Computed values

orthorhombic DySBr (Pmmn, no. 59), calculated at 300 K | r2SCAN+rVV10 | median phonon mean free path for heat conduction: 16 nm | median heat-carrier speed: 1.7 km/s | median relaxation time τ of the heat carriers: 11 ps